Computed values

When the reaction Al(CH3)2* → Al(CH3)* + CH3* on Ru(10-11) is calculated with RPBE//rev-vdW-DF2 (remark: this method puts whole depositions too far uphill), the reaction energy (each species adsorbed separately) is -0.74 eV.
We ran rev-vdW-DF2 on the reaction AlH(CH3)I* → Al(CH3)I* + H* on Al-terminated θ-CuAl2(001) (remark: this method puts whole depositions too far uphill) and found that its reaction energy (each species adsorbed separately) is 0.22 eV.
When the reaction Zn-O + H2O → Zn-OH + H-O of one molecule with one Zn-O bond in a-InGaZnO4 (at one representative 1.89 Å Zn–O bond, attacked Zn coordinated by 4 O, leaving O by 2 Ga and 1 Zn at 114° and 128° to that bond) is calculated with rev-vdW-DF2 on r²SCAN+rVV10 geometries (remark: the same calculation in r2SCAN+rVV10 missed its lab check on reaction energies; a learned potential made the glass; other bonds change too; the search is unsure in glasses with a metal; the attacked bond doesn't fully break), the reaction energy (from the free gas and the empty glass, negative if favourable) is 0.29 eV.
When CH3C(CH3)N* + O* -> CH3C(CH2)N* + OH* on W (110) is calculated with optB88-vdW//rev-vdW-DF2 (remark: not checked against measurements), the reaction energy (each species adsorbed separately) is 0.69 eV.
We ran RPBE//rev-vdW-DF2 on CH3CH2CH2CH3* → CH3CH2CH2CH2* + H* on the Si-terminated Mo3Si(110) surface (remark: not checked against measurements) and found that its reaction energy (each species adsorbed separately) is 0.44 eV.
When the reaction Al(CH3)3Cl* + TiCl3* → Al(CH3)2Cl* + Ti(CH3)Cl3* on Al-terminated γ-TiAl(110) is calculated with r²SCAN+rVV10//rev-vdW-DF2 (remark: this method puts whole depositions too far uphill; the energy of spin polarization is rev-vdW-DF2's; the slab's lower magnetic state isn't used), the reaction energy (each species adsorbed separately) is -1.10 eV.
We ran RPBE//rev-vdW-DF2 on TaHCl4* → TaCl4* + H* on the Al-terminated Al3Ta(110) surface (remark: this method puts whole depositions too far uphill; the program warned about an electronic state) and found that its reaction energy (each species adsorbed separately) is -0.03 eV.
We ran RPBE//r²SCAN+rVV10 on the etch step *CuI + *I → CuI2(g) (the Cu is an adatom, and takes I from the terrace) on Cu(100) with 1.0 I/nm² on the terrace (lateral cell area of 1.01 nm²) (remark: not checked against measurements) and found that its reaction energy (to the adsorbed products, before desorption) is 0.09 eV.
When SiH3Br* → SiH2Br* + H* on the Si-terminated NbSi2(10-12) surface is calculated with rev-vdW-DF2 (remark: not checked against measurements), the reaction energy (each species adsorbed separately) is -0.54 eV.
We ran RPBE//rev-vdW-DF2 on the splitting of surface-bound MoO2(NH2)Br2 into surface-bound MoO2(NH)Br2 and one hydrogen adatom on the (001) face of beta-Mo2N terminated by molybdenum and nitrogen (remark: this method puts whole depositions too far uphill) and found that its reaction energy (each species adsorbed separately) is 0.53 eV.
When the etch step (*Si)2(*SiH)SiI + HI(g) → (*Si)2SiI2 + *SiH2 (HI breaking the Si-Si dimer bond) on H-Si(100) surface (2×1, 1 H on each dimer atom) (periodic slab with a lateral area of 1.18 nm²) is calculated with RPBE//r²SCAN+rVV10 (remark: not checked against measurements), the reaction energy (from the separated reactants to the product) is 0.72 eV.
We ran optB88-vdW//rev-vdW-DF2 on CH3CHNCH3(ads) → CH3CNCH3(ads) + H(ads) on Si-terminated RhSi(011) (MnP type, axes b < a < c) (remark: not checked against measurements) and found that its reaction energy (each species adsorbed separately) is 0.02 eV.
When the reaction Rh(acac)2* → Rh(CH3C(O)CHC(CH2)O)(acac)* + H* on Rh(211) (acac: acetylacetonate) is calculated with RPBE//rev-vdW-DF2 (remark: this method puts whole depositions too far uphill), the reaction energy (each species adsorbed separately) is -0.15 eV.
When the reaction Ir(CH2CHCHCH2)(Cp)* + O* → Ir(CH2CHCCH2)(Cp)* + OH* on Ir(211) is calculated with rev-vdW-DF2 (remark: this method puts whole depositions too far uphill), the reaction energy (each species adsorbed separately) is -1.00 eV.
When the reaction Ge-H* + GeH4 → Ge-GeH3* + H2 on H-capped germanium (100)-(2×1) surface, one H on each atom of the dimers (lateral cell area: 1.28 nm²) is calculated with ωB97M-V//r²SCAN+rVV10 with a CCSD(T) cluster correction (remark: not checked against measurements; other bonds change too), the reaction energy (from the separated reactants to the adsorbed products) is -0.48 eV, the reaction energy (from the separated reactants to the separated products) is -0.44 eV and the desorption energy of the gaseous product is 0.04 eV.
When the reaction O-H* + HfCp2Me2 → O-Hf(C5H5)2Me* + CH4 (HfCp2Me2 = bis(cyclopentadienyl)dimethylhafnium) at a full inhibitor layer of acetic acid (bound by AcOH + OH* → C2H3O2* + H2O; 3.4 per nm²) on amorphous SiO2 with 4.1 OH per nm² (1.45 nm² cell) is calculated with HSE06-D3(BJ)//r²SCAN+rVV10 (remark: not checked against measurements; a spectator ligand has slipped on or left its metal; one patch of a glass that a learned potential made; the slab has a lower form), the reaction energy (from the separated reactants to the adsorbed products) is -0.63 eV and the reaction energy (from the separated reactants to the separated products) is -0.47 eV.
We ran optB88-vdW//rev-vdW-DF2 on the bond-breaking step that turns adsorbed CHNH into adsorbed CNH plus hydrogen adatom on Al/Sc-terminated Al3Sc(111) (remark: not checked against measurements) and found that its reaction energy (each species adsorbed separately) is 0.56 eV.
We ran optB88-vdW//r²SCAN+rVV10 on the reaction Hf(NMe2)4 → Hf(NMe2)3* + NMe2* (Hf(NMe2)4 = tetrakis(dimethylamido)hafnium) on clean (100)-oriented TiN surface (lateral cell area: 1.16 nm²) (remark: not checked against measurements) and found that its reaction energy (from the separated reactants to the adsorbed products) is -2.18 eV.
When the elementary step Mo(CH2CHCH2)* + * → Mo(CH2CCH2)* + H* on Mo(321) is calculated with RPBE//rev-vdW-DF2 (remark: this method puts whole depositions too far uphill), the reaction energy (each species adsorbed separately) is 0.00 eV.
When the reaction Al(CH3CH(CH2)CH3)(CH2CHCH2)* → Al(CH3CH(CH2)CH3)* + CH2CHCH2* on Al/Ni-terminated NiAl(110) is calculated with optB88-vdW//rev-vdW-DF2 (remark: this method puts whole depositions too far uphill), the reaction energy (each species adsorbed separately) is 0.17 eV.
When MoCl4* → MoCl3* + Cl* on the Si-terminated (10-11) surface of hexagonal MoSi2 is calculated with r²SCAN+rVV10//rev-vdW-DF2 (remark: this method puts whole depositions too far uphill; the surface itself rearranges), the reaction energy (each species adsorbed separately) is -1.05 eV.
We ran r²SCAN+rVV10 on the reaction [C6H4N3]* + MoO2Cl2 → Cl* + [C6H4N3]MoO2Cl at a full inhibitor layer of benzotriazole (bound by benzotriazole + NH2* → C6H4N3* + NH3; 3.4 per nm²) on amorphous Si3N4 with 4.3 NH2 and 4.3 NH per nm² (1.16 nm² cell) (remark: not checked against measurements; its edge-sharing tetrahedra may be unusually reactive; one patch of a glass that a learned potential made; the slab has a lower form) and found that its reaction energy (from the separated reactants to the adsorbed products) is 0.32 eV and its reaction energy (from the separated reactants to the separated products) is 0.84 eV.
When the reaction Hf-N + NH3 → Hf-NH2 + H-N of one molecule with one Hf-N bond in a-Hf2Si2O5N2 (minimum encountered when sampling such bonds) is calculated with r²SCAN on r²SCAN+rVV10 geometries (remark: the same calculation in r2SCAN+rVV10 missed its lab check on reaction energies; a learned potential made the glass; the search is unsure in glasses with a metal; the attacked bond doesn't fully break), the reaction energy (from the free gas and the empty glass, negative if favourable) is -1.20 eV.
When the reaction C2H2(g) → C2H2* (addition to dangling bonds; one C atom bonds to each site) at an atom of a step's edge and the lower terrace's nearest (bare Si and bare C) on otherwise H-passivated 4H-SiC(000-1) surface with bilayer-high steps (2.62 nm² slab cell) is calculated with r²SCAN+rVV10 (remark: not checked against measurements), the reaction energy (from the separated reactants to the product) is -4.76 eV.